Calculated properties

AlH(CH3) adsorbed on Al/Ir-terminated IrAl(110) precovered with 9.8 F per nm², 1.02 nm² cell / rev-vdW-DF2 (remark: the surface itself rearranges; the layer rearranges into a higher form than its reference, and a lower one may exist; the layer has a lower arrangement that the search missed; the search may have missed a lower arrangement of the layer; may include a further rebuilding of the surface) / shortest adsorbate-to-substrate Al–Ir bond distance 2.64 angstrom / shortest adsorbate-surface Al-Al bond length 2.88 angstrom / shortest adsorbate-to-substrate H–Ir bond distance 1.63 angstrom / Al–C bond length in the adsorbate 1.92 angstrom / C–H bond length in the adsorbate 1.10 angstrom / Al–H bond length in the adsorbate 1.94 angstrom